Si-O bond breaking by acid hydrolysis (H$_3$O⁺, aqueous) in the Si(OH)F$_2$-OSiH$_3$ cluster model of SiO$_2$, 6 further explicit waters, etchant at 1 mol/L, associative path by PBE0-D3(BJ)/SMD//B3LYP-D4 (remark: this method missed its lab check; probably too high, as the hydronium must stay beside the bond) → Gibbs energy of the reactant complex relative to the separated reactants (25 °C) 18.8 kJ/mol, Gibbs energy of the first transition state relative to the separated reactants (Si-O forms, 25 °C) 51.3 kJ/mol, Gibbs energy of the first intermediate relative to the separated reactants (adduct, 25 °C) 35.1 kJ/mol, Gibbs energy of the second transition state relative to the separated reactants (H transfer, 25 °C) 40.4 kJ/mol, Gibbs energy of the second intermediate relative to the separated reactants (adduct, 25 °C) 34.0 kJ/mol, Gibbs energy of the third transition state relative to the separated reactants (H transfer, 25 °C) 57.2 kJ/mol
the aqueous cleavage of the In-N bond of InCl2(H2O)-NHIn(OH)2(H2O) (a cluster model of InN) by HF2⁻, 3 further explicit waters, etchant at 1 mol/L, a path on which the metal first binds the new group by LC-ωPBE-D3(BJ)/SMD//B3LYP-D4 (remark: this method missed its lab check; includes the metal's uptake of water; the metal may hold too few waters; forms with a further bridge, which can be much lower, were left out) → Gibbs energy of the reactant complex relative to the separated reactants (25 °C) -28.1 kJ/mol, Gibbs energy of the first transition state relative to the separated reactants (In-F forms, 25 °C) -7.6 kJ/mol, Gibbs energy of the intermediate relative to the separated reactants (with the bond whole and a new group other than water on the metal, 25 °C) -41.7 kJ/mol, Gibbs energy of the second transition state relative to the separated reactants (In-N breaks and H transfer, 25 °C) 17.3 kJ/mol, Gibbs energy of the product complex relative to the separated reactants (25 °C) -64.7 kJ/mol
rupture of the silicon–oxygen bond of the low-k organosilicate model compound Si(CH$_3$)$_2$(OH)-OSi(OH)$_3$ by the H$_2$PO$_4$⁻ anion in an aqueous medium, 3 further explicit waters, etchant at 1 mol/L, associative path by PBE0-D3(BJ)/SMD//B3LYP-D4 (remark: this method missed its lab check) → Gibbs energy of the reactant complex relative to the separated reactants (25 °C) -17.9 kJ/mol, Gibbs energy of the first intermediate relative to the separated reactants (adduct, 25 °C) 80.5 kJ/mol, Gibbs energy of the second transition state relative to the separated reactants (H transfer, 25 °C) 88.4 kJ/mol, Gibbs energy of the second intermediate relative to the separated reactants (adduct, 25 °C) 70.7 kJ/mol, Gibbs energy of the third transition state relative to the separated reactants (Si-O breaks and 2 H transfers, 25 °C) 85.4 kJ/mol, Gibbs energy of the product complex relative to the separated reactants (25 °C) -6.7 kJ/mol
HF-induced splitting of GaF$_2$(H$_2$O)-OGa(OH)$_2$(H$_2$O) (Ga$_2$O$_3$ model cluster) at its Ga–O bond under aqueous conditions, 3 further explicit waters, etchant at 1 mol/L, a path on which the metal first binds the new group by r2SCAN-D4/SMD//B3LYP-D4 (remark: this method missed its lab check; includes the metal's uptake of water; the metal may hold too few waters; forms with a further bridge, which can be much lower, were left out) → Gibbs energy of the reactant complex relative to the separated reactants (25 °C) -42.6 kJ/mol, Gibbs energy of the first transition state relative to the separated reactants (Ga-F forms and H transfer, 25 °C) -19.5 kJ/mol, Gibbs energy of the intermediate relative to the separated reactants (with the bond whole and a new group other than water on the metal, 25 °C) -58.1 kJ/mol, Gibbs energy of the product complex relative to the separated reactants (25 °C) -37.8 kJ/mol
splitting of the germanium model compound Ge(GeH$_3$)(OH)$_2$-GeH$_3$ at the Ge-Ge bond by the HF$_2$⁻ anion in water, 4 further explicit waters, etchant at 1 mol/L, associative path by ωB97M-V/SMD//B3LYP-D4 (remark: this method missed its lab check) → Gibbs energy of the reactant complex relative to the separated reactants (25 °C) 17.4 kJ/mol, Gibbs energy of the first transition state relative to the separated reactants (Ge-F forms, 25 °C) 64.0 kJ/mol, Gibbs energy of the first intermediate relative to the separated reactants (adduct, 25 °C) 34.9 kJ/mol, Gibbs energy of the second transition state relative to the separated reactants (Ge-Ge breaks and H transfer, 25 °C) 109.7 kJ/mol, Gibbs energy of the second intermediate relative to the separated reactants (with the bond broken and a new group on the center, 25 °C) 107.4 kJ/mol, Gibbs energy of the third transition state relative to the separated reactants (H transfer, 25 °C) 118.1 kJ/mol
F⁻/NH$_4$⁺ etching of the Ge-H bond of the GeH$_2$(SiH$_3$)-H cluster (model for SiGe) in water, 3 further explicit waters, etchant at 1 mol/L, its parts already together, direct path with no adduct by PBE0-D3(BJ)/SMD//B3LYP-D4 (remark: this method missed its lab check) → Gibbs energy of the reactant complex relative to the separated reactants (25 °C) 30.3 kJ/mol, Gibbs energy of the transition state relative to the separated reactants (Ge-F forms, Ge-H breaks and H transfer, 25 °C) 139.3 kJ/mol, Gibbs energy of the product complex relative to the separated reactants (25 °C) 55.5 kJ/mol
aqueous-phase OH⁻ attack cleaving the W–N linkage of the WO$_2$(OH)-NHWO$_2$OH cluster representing an oxidized tungsten nitride surface, 3 further explicit waters, etchant at 1 mol/L, hydrolysis by PBE0-D3(BJ)/SMD//B3LYP-D4 (remark: this method missed its lab check; includes the metal's uptake of water; the metal may hold too few waters; forms with a further bridge, which can be much lower, were left out) → Gibbs energy of the reactant complex relative to the separated reactants (25 °C) -109.2 kJ/mol, Gibbs energy of the transition state relative to the separated reactants (W-N breaks, 25 °C) -100.9 kJ/mol, Gibbs energy of the product complex relative to the separated reactants (25 °C) -173.8 kJ/mol
hydrolytic Ge–H scission in GeH$_3$-H by H$_3$O⁺ under acidic aqueous conditions, 3 further explicit waters, etchant at 1 mol/L, direct path with no adduct by r2SCAN-D4/SMD//B3LYP-D4 (remark: this method missed its lab check) → Gibbs energy of the reactant complex relative to the separated reactants (25 °C) 31.8 kJ/mol, Gibbs energy of the transition state relative to the separated reactants (Ge-O forms, Ge-H breaks and 2 H transfers, 25 °C) 131.6 kJ/mol, Gibbs energy of the product complex relative to the separated reactants (25 °C) 23.7 kJ/mol
SiGe etching by aqueous HF$_2$⁻ plus NH$_4$⁺ (cluster GeH$_3$-SiH$_3$, Ge-Si bond broken), 3 further explicit waters, etchant at 1 mol/L, its parts already together, direct path with no adduct by LC-ωPBE-D3(BJ)/SMD//B3LYP-D4 (remark: this method missed its lab check) → Gibbs energy of the reactant complex relative to the separated reactants (25 °C) 30.6 kJ/mol, Gibbs energy of the transition state relative to the separated reactants (Ge-F forms, Ge-Si breaks and H transfer, 25 °C) 172.0 kJ/mol, Gibbs energy of the product complex relative to the separated reactants (25 °C) 21.2 kJ/mol
reaction of the OH⁻ anion with Ge(OH)F$_2$–SiH$_3$ (model compound for SiGe) that cleaves the Ge–Si linkage in water, 3 further explicit waters, etchant at 1 mol/L, associative path by r2SCAN-D4/SMD//B3LYP-D4 (remark: this method missed its lab check) → Gibbs energy of the reactant complex relative to the separated reactants (25 °C) -13.9 kJ/mol, Gibbs energy of the first transition state relative to the separated reactants (Ge-O forms and H transfer, 25 °C) 3.7 kJ/mol, Gibbs energy of the intermediate relative to the separated reactants (adduct, 25 °C) -56.0 kJ/mol, Gibbs energy of the second transition state relative to the separated reactants (Ge-Si breaks and H transfer, 25 °C) 89.9 kJ/mol, Gibbs energy of the product complex relative to the separated reactants (25 °C) -82.9 kJ/mol
rupture of the Si–H bond in Si(OH)$_3$-H by hydrolysis in aqueous medium with H$_3$PO$_4$ as promoter, 3 further explicit waters, etchant at 1 mol/L, associative path by ωB97M-V/SMD//B3LYP-D4 (remark: this method missed its lab check) → Gibbs energy of the reactant complex relative to the separated reactants (25 °C) 20.6 kJ/mol, Gibbs energy of the intermediate relative to the separated reactants (adduct, 25 °C) 62.0 kJ/mol, Gibbs energy of the second transition state relative to the separated reactants (Si-H breaks and 4 H transfers, 25 °C) 105.2 kJ/mol, Gibbs energy of the product complex relative to the separated reactants (25 °C) -52.5 kJ/mol
aqueous hydrolysis of the Si-O bond of the silicon cluster model Si(SiH$_3$)$_3$-OH, 3 further explicit waters, in pure water, associative path by DLPNO-CCSD(T)/CBS//B3LYP-D4 plus ωB97M-V/SMD solvation (remark: this method missed its lab check) → Gibbs energy of the reactant complex relative to the separated reactants (25 °C) 14.7 kJ/mol, Gibbs energy of the first transition state relative to the separated reactants (Si-O forms and H transfer, 25 °C) 115.7 kJ/mol, Gibbs energy of the intermediate relative to the separated reactants (adduct, 25 °C) 111.4 kJ/mol, Gibbs energy of the second transition state relative to the separated reactants (Si-O breaks and 2 H transfers, 25 °C) 111.9 kJ/mol, Gibbs energy of the product complex relative to the separated reactants (25 °C) 15.3 kJ/mol
aqueous cleavage of the Ga-O bond of Ga(OH)2(H2O)-OZn(OH)(H2O)2 (a cluster model of an oxide of In, Ga, Zn or Sn, such as IGZO or ITO) by HF with H3O⁺, 3 further explicit waters, etchant at 1 mol/L, its parts already together, a path on which the metal first binds the new group by ωB97M-V/SMD//B3LYP-D4 (remark: this method missed its lab check; includes the metal's uptake of water; the metal may hold too few waters; forms with a further bridge, which can be much lower, were left out) → Gibbs energy of the reactant complex relative to the separated reactants (25 °C) -87.1 kJ/mol, Gibbs energy of the first transition state relative to the separated reactants (Ga-F forms, 25 °C) -58.9 kJ/mol, Gibbs energy of the second transition state relative to the separated reactants (Ga-O breaks and 2 H transfers, 25 °C) -51.5 kJ/mol
SiGe etching by aqueous HF$_2$⁻ plus NH$_4$⁺ (cluster SiH(GeH$_3$)(OH)-GeH$_3$, Si-Ge bond broken), 3 further explicit waters, etchant at 1 mol/L, its parts already together, associative path by PBE0-D3(BJ)/SMD//B3LYP-D4 (remark: this method missed its lab check) → Gibbs energy of the reactant complex relative to the separated reactants (25 °C) 15.4 kJ/mol, Gibbs energy of the first transition state relative to the separated reactants (Si-F forms, 25 °C) 58.7 kJ/mol, Gibbs energy of the first intermediate relative to the separated reactants (adduct, 25 °C) 35.5 kJ/mol, Gibbs energy of the second transition state relative to the separated reactants (Si-Ge breaks, 25 °C) 59.2 kJ/mol, Gibbs energy of the second intermediate relative to the separated reactants (with the bond broken and a new group on the center, 25 °C) 44.1 kJ/mol, Gibbs energy of the third transition state relative to the separated reactants (3 H transfers, 25 °C) 45.3 kJ/mol
HF-promoted aqueous hydrolysis of the Si-Si bond of Si(SiH$_3$)(OH)$_2$-SiH$_3$ (Si cluster model), 3 further explicit waters, etchant at 1 mol/L, direct path with no adduct by PBE0-D3(BJ)/SMD//B3LYP-D4 (remark: this method missed its lab check) → Gibbs energy of the reactant complex relative to the separated reactants (25 °C) 14.4 kJ/mol
oxidative attack of peroxyacetic acid on the Si-C bond of Si(OH)F$_2$-CH$_3$ (a low-k organosilicate cluster model) in aqueous solution, 3 further explicit waters, etchant at 1 mol/L, multistep oxidation by ωB97M-V/C-PCM//B3LYP-D4 (remark: this method missed its lab check) → Gibbs energy of the reactant complex relative to the separated reactants (25 °C) 25.6 kJ/mol, Gibbs energy of the first transition state relative to the separated reactants (2 Si-O bonds form and 3 H transfers, 25 °C) 105.0 kJ/mol, Gibbs energy of the intermediate relative to the separated reactants (adduct, 25 °C) 60.0 kJ/mol, Gibbs energy of the product complex relative to the separated reactants (25 °C) -311.8 kJ/mol